We ran LDA on BeAg2SnS4 (I-4, No. 82) and found that its hole effective mass mh* harmonically averaged over directions is 0.441 mₑ.
When Rb2GeClIBr2 (Immm) is calculated with rSCAN, the hole effective mass mh* harmonically averaged over directions is 0.125 mₑ.
When B4As3P (P-43m) is calculated with GFN1-xTB (tight binding), the hole effective mass mh* harmonically averaged over directions is 0.207 mₑ, the G_Hill is 129.8 GPa, the polycrystalline Young's modulus (Hill) is 305.1 GPa, the highest Γ-point phonon frequency of the simulation cell is 721.9 cm⁻¹, the alloy formation enthalpy from the F-43m parent compounds BP and BAs is 9.455 meV atom⁻¹ and the νH is 0.175.
We ran HSE06 on CuAg2InTiSe4 (P-42m, No. 111) (remark: doubtful) and found that its hole effective mass mh* harmonically averaged over directions is 1.278 mₑ.
When SrMg5P4 (P-3m1, No. 164) is calculated with LDA, the hole effective mass mh* harmonically averaged over directions is 0.300 mₑ.
When Al2GeS (I-42d) is calculated with rSCAN, the hole effective mass mh* harmonically averaged over directions is 0.550 mₑ.
We ran r2SCAN+D3(BJ) on a 2D form of HfTeHI (R3m, No. 160) (number of layers: 1) and found that its hole effective mass mh* harmonically averaged over directions is 0.674 mₑ.
When Cd2SnGeP2As2 (C2, No. 5) is calculated with TASK, the hole effective mass mh* harmonically averaged over directions is 0.172 mₑ.
We ran optB88-vdW on a 2D form of Ge2SnF8 (C2/m, No. 12) (2 monolayers) and found that its hole effective mass mh* harmonically averaged over directions is 2.662 mₑ.
We ran rVV10 on Nb2Sn3S10 (C2/m, No. 12) and found that its hole effective mass mh* harmonically averaged over directions is 0.855 mₑ.
We ran PBEsol on Tl6AsPO8 (P3, No. 143) and found that its hole effective mass mh* harmonically averaged over directions is 1.321 mₑ and its alloy formation enthalpy from the P63 parent compounds Tl3PO4 and Tl3AsO4 is 0.080 meV atom⁻¹.
We ran PBEsol on ZnMoO4 (C2/c, No. 15) and found that its hole effective mass mh* harmonically averaged over directions is 1.733 mₑ and its median of the optical transition energies is 5.575 eV.
We ran rSCAN on LaAlS3 (R-3c, No. 167) and found that its hole effective mass mh* harmonically averaged over directions is 0.492 mₑ.
We ran HSE06 on CuNiV2O7 (Cc) and found that its hole effective mass mh* harmonically averaged over directions is 1.958 mₑ, its max. atomic spin moment ms is 1.737 Bohr magnetons and its alloy formation enthalpy from the C2/c parent compounds Cu2V2O7 and Ni2V2O7 is 1.478 meV atom⁻¹.
We ran PBEsol on Cs5AgBr4 (I4/mmm) and found that its hole effective mass mh* harmonically averaged over directions is 0.591 mₑ, its G_Hill is 5.11 GPa, its polycrystalline Young's modulus (Hill) is 13.29 GPa, its stiffness matrix element C11 is 17.74 GPa and its stiffness matrix element C12 is 12.55 GPa.
We ran r2SCAN on SrCoGe2O6 (C2/c, No. 15) (remark: doubtful) and found that its hole effective mass mh* harmonically averaged over directions is 7.671 mₑ.